Computed values

Q: What does DFT (r2SCAN) give for Nb2NiSi2 (space group C2/m, monoclinic)?
A: The real dielectric function ε1(633 nm) is 6.5 and the imaginary relative permittivity (2nk) at 633 nm is 22.

Q: What does DFT (r2SCAN) give for FeAl2 (space group Fddd, orthorhombic)?
A: The incompressibility is 119 GPa.